Relaxed structures from a DFT study of these cases:
- MoCl5 adsorbed on bare Cu(100)
- the reaction MoCl5 → MoCl4* + Cl* on bare Cu(100)

They can include metastable forms and reference structures, such as a clean host or a free molecule. Learned potentials proposed many of the starting structures, and made any amorphous part.

A slab (Cl5Cu64Mo, net moment 2.9 μB), relaxed in r2SCAN+rVV10 with the first 32 atoms held:
70
Lattice="10.07 0 0 0 10.07 0 0 0 25" pbc="T T F"
Cu 1.259 1.259 6
Cu 3.776 1.259 6
Cu 6.294 1.259 6
Cu 8.811 1.259 6
Cu 1.259 3.776 6
Cu 3.776 3.776 6
Cu 6.294 3.776 6
Cu 8.811 3.776 6
Cu 1.259 6.294 6
Cu 3.776 6.294 6
Cu 6.294 6.294 6
Cu 8.811 6.294 6
Cu 1.259 8.811 6
Cu 3.776 8.811 6
Cu 6.294 8.811 6
Cu 8.811 8.811 6
Cu 0 0 7.78
Cu 2.518 0 7.78
Cu 5.035 0 7.78
Cu 7.552 0 7.78
Cu 0 2.518 7.78
Cu 2.518 2.518 7.78
Cu 5.035 2.518 7.78
Cu 7.552 2.518 7.78
Cu 0 5.035 7.78
Cu 2.518 5.035 7.78
Cu 5.035 5.035 7.78
Cu 7.552 5.035 7.78
Cu 0 7.552 7.78
Cu 2.518 7.552 7.78
Cu 5.035 7.552 7.78
Cu 7.552 7.552 7.78
Cu 3.784 1.251 9.545
Cu 6.305 8.8 9.55
Cu 1.251 1.252 9.56
Cu 6.292 1.259 9.567
Cu 8.823 1.265 9.576
Cu 1.239 3.795 9.615
Cu 3.784 3.784 9.561
Cu 6.265 3.778 9.605
Cu 8.818 3.784 9.586
Cu 1.251 6.287 9.584
Cu 3.771 6.282 9.575
Cu 6.281 6.275 9.586
Cu 8.822 6.282 9.589
Cu 1.257 8.838 9.601
Cu 3.778 8.812 9.565
Cu 8.829 8.823 9.584
Cu 2.512 2.522 11.237
Cu 5.053 2.48 11.348
Cu 7.528 2.515 11.289
Cu 7.524 5.033 11.313
Cu 0.002 7.581 11.313
Cu 2.52 7.579 11.288
Cu 5.046 7.56 11.287
Cu 7.552 7.553 11.295
Cu 5.079 10.025 11.282
Cu 2.553 10.051 11.339
Cu 7.547 10.06 11.288
Cu 0.003 0.004 11.389
Cu 10.055 2.541 11.356
Cu 5.031 5.033 11.394
Cu 2.493 5.051 11.351
Cu 10.045 5.061 11.441
Cl 3.396 1.68 13.247
Cl 9.975 1.633 13.475
Cl 3.432 5.157 13.459
Mo 1.596 3.464 13.58
Cl 9.954 5.171 13.715
Cl 1.835 3.242 15.863

A slab (Cl5Cu64Mo, net moment 2.9 μB), relaxed in r2SCAN+rVV10 with the first 32 atoms held:
70
Lattice="10.07 0 0 0 10.07 0 0 0 25" pbc="T T F"
Cu 1.259 1.259 6
Cu 3.776 1.259 6
Cu 6.294 1.259 6
Cu 8.811 1.259 6
Cu 1.259 3.776 6
Cu 3.776 3.776 6
Cu 6.294 3.776 6
Cu 8.811 3.776 6
Cu 1.259 6.294 6
Cu 3.776 6.294 6
Cu 6.294 6.294 6
Cu 8.811 6.294 6
Cu 1.259 8.811 6
Cu 3.776 8.811 6
Cu 6.294 8.811 6
Cu 8.811 8.811 6
Cu 0 0 7.78
Cu 2.518 0 7.78
Cu 5.035 0 7.78
Cu 7.552 0 7.78
Cu 0 2.518 7.78
Cu 2.518 2.518 7.78
Cu 5.035 2.518 7.78
Cu 7.552 2.518 7.78
Cu 0 5.035 7.78
Cu 2.518 5.035 7.78
Cu 5.035 5.035 7.78
Cu 7.552 5.035 7.78
Cu 0 7.552 7.78
Cu 2.518 7.552 7.78
Cu 5.035 7.552 7.78
Cu 7.552 7.552 7.78
Cu 1.255 1.257 9.573
Cu 3.771 1.254 9.572
Cu 6.311 1.252 9.576
Cu 8.816 1.253 9.573
Cu 1.258 3.777 9.596
Cu 3.77 3.759 9.575
Cu 6.295 3.776 9.551
Cu 8.819 3.795 9.577
Cu 1.261 6.294 9.571
Cu 3.773 6.298 9.572
Cu 6.276 6.301 9.577
Cu 8.816 6.297 9.573
Cu 1.258 8.813 9.619
Cu 3.775 8.814 9.572
Cu 6.292 8.811 9.596
Cu 8.813 8.809 9.572
Cu 0.006 0.023 11.346
Cu 5.072 0.019 11.294
Cu 5.051 2.527 11.29
Cu 7.543 2.533 11.29
Cu 10.053 2.555 11.293
Cu 2.537 4.997 11.292
Cu 5.046 5.017 11.29
Cu 7.536 5.025 11.29
Cu 2.51 7.53 11.336
Cu 7.515 7.535 11.291
Cu 10.048 7.561 11.339
Cu 2.54 10.065 11.343
Cu 2.514 2.518 11.365
Cu 0.004 5.036 11.375
Cu 5.034 7.556 11.373
Cu 7.552 10.066 11.367
Cl 9.245 0.07 13.489
Cl 2.623 0.812 13.488
Cl 9.99 6.68 13.466
Cl 3.378 7.437 13.466
Mo 1.271 8.789 13.544
Cl 1.275 8.763 15.85

A slab (Cl5Cu64Mo, net moment 2.9 μB), relaxed in r2SCAN+rVV10 with the first 32 atoms held:
70
Lattice="10.07 0 0 0 10.07 0 0 0 25" pbc="T T F"
Cu 1.259 1.259 6
Cu 3.776 1.259 6
Cu 6.294 1.259 6
Cu 8.811 1.259 6
Cu 1.259 3.776 6
Cu 3.776 3.776 6
Cu 6.294 3.776 6
Cu 8.811 3.776 6
Cu 1.259 6.294 6
Cu 3.776 6.294 6
Cu 6.294 6.294 6
Cu 8.811 6.294 6
Cu 1.259 8.811 6
Cu 3.776 8.811 6
Cu 6.294 8.811 6
Cu 8.811 8.811 6
Cu 0 0 7.78
Cu 2.518 0 7.78
Cu 5.035 0 7.78
Cu 7.552 0 7.78
Cu 0 2.518 7.78
Cu 2.518 2.518 7.78
Cu 5.035 2.518 7.78
Cu 7.552 2.518 7.78
Cu 0 5.035 7.78
Cu 2.518 5.035 7.78
Cu 5.035 5.035 7.78
Cu 7.552 5.035 7.78
Cu 0 7.552 7.78
Cu 2.518 7.552 7.78
Cu 5.035 7.552 7.78
Cu 7.552 7.552 7.78
Cu 1.247 1.246 9.584
Cu 3.785 1.245 9.58
Cu 6.29 1.253 9.562
Cu 8.819 1.252 9.571
Cu 1.251 3.778 9.576
Cu 3.766 3.775 9.55
Cu 6.287 3.776 9.558
Cu 8.818 3.779 9.579
Cu 1.247 6.306 9.583
Cu 3.784 6.305 9.579
Cu 6.289 6.297 9.559
Cu 8.819 6.299 9.568
Cu 1.243 8.812 9.595
Cu 3.808 8.811 9.615
Cu 6.286 8.812 9.568
Cu 8.83 8.813 9.626
Cu 2.537 0 11.306
Cu 7.569 0.016 11.303
Cu 2.519 2.521 11.291
Cu 5.015 2.545 11.284
Cu 7.546 2.546 11.286
Cu 10.069 2.537 11.32
Cu 2.52 5.031 11.291
Cu 5.012 5.004 11.283
Cu 7.542 5.007 11.289
Cu 10.068 5.02 11.328
Cu 7.567 7.539 11.291
Cu 2.536 7.552 11.303
Cu 0.017 0.015 11.421
Cu 5.022 0.022 11.394
Cu 0.015 7.544 11.412
Cu 5.019 7.527 11.39
Cl 6.535 7.067 13.333
Cl 6.542 0.424 13.355
Cl 0.022 7.027 13.635
Mo 8.392 8.779 13.6
Cl 0.035 0.44 13.661
Cl 8.072 8.757 15.883

A slab (Cl5Cu64Mo, net moment 2.9 μB), relaxed in r2SCAN+rVV10 with the first 32 atoms held:
70
Lattice="10.07 0 0 0 10.07 0 0 0 25" pbc="T T F"
Cu 1.259 1.259 6
Cu 3.776 1.259 6
Cu 6.294 1.259 6
Cu 8.811 1.259 6
Cu 1.259 3.776 6
Cu 3.776 3.776 6
Cu 6.294 3.776 6
Cu 8.811 3.776 6
Cu 1.259 6.294 6
Cu 3.776 6.294 6
Cu 6.294 6.294 6
Cu 8.811 6.294 6
Cu 1.259 8.811 6
Cu 3.776 8.811 6
Cu 6.294 8.811 6
Cu 8.811 8.811 6
Cu 0 0 7.78
Cu 2.518 0 7.78
Cu 5.035 0 7.78
Cu 7.552 0 7.78
Cu 0 2.518 7.78
Cu 2.518 2.518 7.78
Cu 5.035 2.518 7.78
Cu 7.552 2.518 7.78
Cu 0 5.035 7.78
Cu 2.518 5.035 7.78
Cu 5.035 5.035 7.78
Cu 7.552 5.035 7.78
Cu 0 7.552 7.78
Cu 2.518 7.552 7.78
Cu 5.035 7.552 7.78
Cu 7.552 7.552 7.78
Cu 1.271 1.254 9.625
Cu 3.766 1.252 9.584
Cu 6.303 1.25 9.593
Cu 8.81 1.256 9.564
Cu 1.265 3.775 9.571
Cu 3.768 3.77 9.572
Cu 6.284 3.777 9.565
Cu 8.814 3.779 9.561
Cu 1.254 6.279 9.595
Cu 3.77 6.303 9.572
Cu 6.292 6.301 9.552
Cu 8.817 6.278 9.576
Cu 1.258 8.818 9.576
Cu 3.767 8.822 9.581
Cu 6.311 8.824 9.584
Cu 8.813 8.818 9.575
Cu 5.049 2.519 11.32
Cu 7.517 2.543 11.29
Cu 10.054 2.507 11.296
Cu 5.044 5.048 11.287
Cu 2.537 5.064 11.309
Cu 7.524 5.054 11.287
Cu 2.514 7.54 11.331
Cu 5.041 7.548 11.292
Cu 7.543 7.537 11.291
Cu 10.061 7.518 11.285
Cu 0.014 10.049 11.344
Cu 5.063 10.063 11.301
Cu 7.551 0.009 11.396
Cu 2.529 2.533 11.363
Cu 10.066 5.038 11.383
Cu 2.539 10.06 11.399
Cl 9.713 3.482 13.373
Cl 9.064 10.037 13.425
Mo 1.079 1.4 13.566
Cl 3.056 2.857 13.558
Cl 2.512 9.481 13.606
Cl 0.873 1.468 15.861

A slab (Cl5Cu64Mo, net moment 2.9 μB), relaxed in r2SCAN+rVV10 with the first 32 atoms held:
70
Lattice="10.07 0 0 0 10.07 0 0 0 25" pbc="T T F"
Cu 1.259 1.259 6
Cu 3.776 1.259 6
Cu 6.294 1.259 6
Cu 8.811 1.259 6
Cu 1.259 3.776 6
Cu 3.776 3.776 6
Cu 6.294 3.776 6
Cu 8.811 3.776 6
Cu 1.259 6.294 6
Cu 3.776 6.294 6
Cu 6.294 6.294 6
Cu 8.811 6.294 6
Cu 1.259 8.811 6
Cu 3.776 8.811 6
Cu 6.294 8.811 6
Cu 8.811 8.811 6
Cu 0 0 7.78
Cu 2.518 0 7.78
Cu 5.035 0 7.78
Cu 7.552 0 7.78
Cu 0 2.518 7.78
Cu 2.518 2.518 7.78
Cu 5.035 2.518 7.78
Cu 7.552 2.518 7.78
Cu 0 5.035 7.78
Cu 2.518 5.035 7.78
Cu 5.035 5.035 7.78
Cu 7.552 5.035 7.78
Cu 0 7.552 7.78
Cu 2.518 7.552 7.78
Cu 5.035 7.552 7.78
Cu 7.552 7.552 7.78
Cu 1.262 1.26 9.572
Cu 3.771 1.264 9.574
Cu 6.275 1.266 9.577
Cu 8.816 1.264 9.572
Cu 1.259 3.774 9.617
Cu 3.776 3.779 9.572
Cu 6.296 3.777 9.597
Cu 8.811 3.773 9.571
Cu 1.256 6.294 9.57
Cu 3.771 6.29 9.573
Cu 6.313 6.286 9.578
Cu 8.814 6.289 9.572
Cu 1.26 8.81 9.596
Cu 3.768 8.792 9.578
Cu 6.293 8.811 9.551
Cu 8.818 8.829 9.575
Cu 2.509 2.497 11.346
Cu 7.515 2.498 11.293
Cu 10.049 2.524 11.343
Cu 2.538 5.025 11.339
Cu 0.01 5.056 11.334
Cu 5.073 5.053 11.291
Cu 5.053 7.562 11.291
Cu 7.542 7.571 11.29
Cu 10.05 7.591 11.29
Cu 2.534 10.033 11.292
Cu 5.044 10.054 11.291
Cu 7.536 10.06 11.29
Cu 0.003 0.001 11.366
Cu 5.034 2.522 11.371
Cu 7.555 5.031 11.378
Cu 2.512 7.55 11.379
Cl 9.982 1.699 13.489
Cl 3.352 2.475 13.488
Mo 1.244 3.804 13.543
Cl 9.193 5.131 13.462
Cl 2.573 5.926 13.463
Cl 1.24 3.835 15.85

A slab (Cl5Cu64Mo, net moment 2.9 μB), relaxed in r2SCAN+rVV10 with the first 32 atoms held:
70
Lattice="10.07 0 0 0 10.07 0 0 0 25" pbc="T T F"
Cu 1.259 1.259 6
Cu 3.776 1.259 6
Cu 6.294 1.259 6
Cu 8.811 1.259 6
Cu 1.259 3.776 6
Cu 3.776 3.776 6
Cu 6.294 3.776 6
Cu 8.811 3.776 6
Cu 1.259 6.294 6
Cu 3.776 6.294 6
Cu 6.294 6.294 6
Cu 8.811 6.294 6
Cu 1.259 8.811 6
Cu 3.776 8.811 6
Cu 6.294 8.811 6
Cu 8.811 8.811 6
Cu 0 0 7.78
Cu 2.518 0 7.78
Cu 5.035 0 7.78
Cu 7.552 0 7.78
Cu 0 2.518 7.78
Cu 2.518 2.518 7.78
Cu 5.035 2.518 7.78
Cu 7.552 2.518 7.78
Cu 0 5.035 7.78
Cu 2.518 5.035 7.78
Cu 5.035 5.035 7.78
Cu 7.552 5.035 7.78
Cu 0 7.552 7.78
Cu 2.518 7.552 7.78
Cu 5.035 7.552 7.78
Cu 7.552 7.552 7.78
Cu 6.286 6.286 9.546
Cu 1.248 1.248 9.589
Cu 3.789 1.242 9.584
Cu 6.3 1.246 9.576
Cu 8.819 1.251 9.585
Cu 1.242 3.789 9.585
Cu 3.765 3.765 9.55
Cu 6.292 3.776 9.565
Cu 8.813 3.803 9.601
Cu 1.246 6.3 9.576
Cu 3.777 6.292 9.565
Cu 8.818 6.288 9.561
Cu 1.251 8.819 9.585
Cu 3.803 8.813 9.601
Cu 6.288 8.818 9.561
Cu 8.829 8.83 9.617
Cu 7.557 7.556 11.242
Cu 2.518 2.518 11.295
Cu 5.026 2.523 11.289
Cu 7.551 2.542 11.288
Cu 10.069 2.547 11.311
Cu 2.524 5.026 11.289
Cu 4.991 4.99 11.282
Cu 7.515 5.014 11.34
Cu 5.015 7.516 11.342
Cu 2.542 7.551 11.287
Cu 2.547 10.069 11.312
Cu 0.03 0.03 11.439
Cu 7.575 0.017 11.355
Cu 10.065 5.038 11.389
Cu 0.017 7.576 11.354
Cu 5.038 10.066 11.386
Cl 6.687 6.699 13.251
Cl 6.664 0.113 13.471
Cl 0.105 6.644 13.464
Mo 8.489 8.485 13.58
Cl 0.137 0.119 13.715
Cl 8.263 8.252 15.864

A slab (Cl5Cu64Mo, net moment 3.1 μB), relaxed in r2SCAN+rVV10 with the first 32 atoms held:
70
Lattice="10.07 0 0 0 10.07 0 0 0 25" pbc="T T F"
Cu 1.259 1.259 6
Cu 3.776 1.259 6
Cu 6.294 1.259 6
Cu 8.811 1.259 6
Cu 1.259 3.776 6
Cu 3.776 3.776 6
Cu 6.294 3.776 6
Cu 8.811 3.776 6
Cu 1.259 6.294 6
Cu 3.776 6.294 6
Cu 6.294 6.294 6
Cu 8.811 6.294 6
Cu 1.259 8.811 6
Cu 3.776 8.811 6
Cu 6.294 8.811 6
Cu 8.811 8.811 6
Cu 0 0 7.78
Cu 2.518 0 7.78
Cu 5.035 0 7.78
Cu 7.552 0 7.78
Cu 0 2.518 7.78
Cu 2.518 2.518 7.78
Cu 5.035 2.518 7.78
Cu 7.552 2.518 7.78
Cu 0 5.035 7.78
Cu 2.518 5.035 7.78
Cu 5.035 5.035 7.78
Cu 7.552 5.035 7.78
Cu 0 7.552 7.78
Cu 2.518 7.552 7.78
Cu 5.035 7.552 7.78
Cu 7.552 7.552 7.78
Cu 3.748 6.264 9.54
Cu 6.312 8.847 9.538
Cu 1.264 1.261 9.597
Cu 3.781 1.256 9.571
Cu 6.304 1.252 9.621
Cu 8.804 1.256 9.591
Cu 1.251 3.787 9.586
Cu 3.791 3.804 9.591
Cu 6.304 3.781 9.59
Cu 8.807 3.772 9.553
Cu 1.247 6.282 9.592
Cu 6.336 6.254 9.563
Cu 8.793 6.289 9.607
Cu 1.284 8.806 9.593
Cu 3.735 8.846 9.554
Cu 8.8 8.806 9.569
Cu 5.027 7.554 11.063
Cu 2.54 2.545 11.285
Cu 5.032 2.533 11.288
Cu 10.062 7.565 11.284
Cu 0.006 10.049 11.288
Cu 2.49 0.039 11.398
Cu 5.04 0.006 11.376
Cu 0.048 2.472 11.359
Cu 7.535 2.479 11.361
Cu 2.506 5.019 11.35
Cu 5.032 5.049 11.412
Cu 7.547 5.029 11.385
Cu 0.004 5.052 11.352
Cu 7.546 7.548 11.386
Cu 2.516 7.553 11.381
Cu 7.579 10.059 11.371
Cl 8.878 3.702 13.004
Mo 4.833 7.622 13.48
Cl 7.172 8.442 13.541
Cl 3.983 9.95 13.491
Cl 2.529 6.79 13.581
Cl 5.604 5.313 13.653
